Computed values

| crystal | case | functional | remark | dissociation energy at 0 K [eV] |
|---|---|---|---|---|
| gas-phase dissociation Ge(allyl)2⁻ (rearranged) → Ge(allyl)⁻ + allyl | - | ωB97M-V//ωB97X-D3(BJ) | not checked against measurements | 1.87 |
| formation of the Ta(OH)⁻ product ion from gas-phase Ta(OH)₂⁻ by OH loss | - | ωB97M-V//ωB97X-D3(BJ) | not checked against measurements | 5.79 |
| gas-phase dissociation Fe(CO)3(CNMe)⁺ → Fe(CO)3⁺ + CNMe | CNMe: methyl isocyanide | ωB97M-V//ωB97X-D3(BJ) | not checked against measurements; far from the other functionals; a ground state's spin is unsure | 2.01 |
| gas-phase dissociation InCl3(AsH3)⁺ (in loosely held pieces) → InCl3⁺ + AsH3 | - | ωB97M-V//ωB97X-D3(BJ) | not checked against measurements; DFT may falsely share the charge between the ion's pieces | 2.05 |
| gas-phase dissociation SnCl3(NHMe)⁻ → SnCl3 + NHMe⁻ | - | ωB97M-V//ωB97X-D3(BJ) | not checked against measurements | 4.36 |
| fragmentation of gas-phase Fe(CO)₂⁺ to CO⁺ and neutral Fe(CO) | - | ωB97M-V//ωB97X-D3(BJ) | not checked against measurements; unsure, as CCSD(T) disagrees; a ground state's spin is unsure | 9.39 |
| gas-phase dissociation SnF4(NCMe)⁻ (in loosely held pieces) → SnF4⁻ + MeCN | NCMe: acetonitrile | ωB97M-V//ωB97X-D3(BJ) | not checked against measurements | 0.57 |
| gas-phase dissociation SnEt2Cl2⁻ → SnEt2Cl + Cl⁻ | - | ωB97M-V//ωB97X-D3(BJ) | not checked against measurements | 1.62 |
| gas-phase dissociation GaPhCl2⁺ → GaCl2 + Ph⁺ | - | ωB97M-V//ωB97X-D3(BJ) | not checked against measurements | 2.47 |
| YH(NH₂)⁻ formation by gas-phase elimination of atomic H from YH₂(NH₂)⁻ | - | ωB97M-V//ωB97X-D3(BJ) | not checked against measurements | 2.85 |
| the gas-phase dissociation Ga(EtCp)Me⁻ (rearranged) → Ga(EtCp) + CH3⁻ | - | ωB97M-V//ωB97X-D3(BJ) | not checked against measurements | 1.90 |
| the gas-phase dissociation GeH(OH)3⁺ → Ge(OH)3⁺ + H | - | ωB97M-V//ωB97X-D3(BJ) | not checked against measurements | 0.46 |